DFT results

low-cristobalite SiO2(101) (single-silanol coverage: 4.9 nm⁻²), band of the Si-O stretch of OH bonded to Si (the higher in wavenumber of 2 such; one mode per cell) at the reacting site after the step O-Ru(EtCp)* + N2H4 → O-Ru(NHNH2)* + EtCpH (earlier: Ru(EtCp)(dmpd) binds at O-H and loses dmpd as Hdmpd; dmpd = 2,4-dimethylpentadienyl), 1.6 nm² cell / PBEsol (remark: not checked against measurements; the product may have lower forms) / infrared intensity (per cell, field normal to the surface) 4.5 km/mol